Q: What does HISS give for Ruᵢ in 4H-SiC (total spin moment of 0 μB in the +2 charge state and 1 μB in the +1 charge state) (remark: such values missed their lab check)?
A: The photoluminescence linewidth at 0 K for recombination of a conduction-band electron with the defect in charge state +2 is 0.34 eV and the emission FWHM at 0 K for hole capture in charge state +1 is 0.45 eV.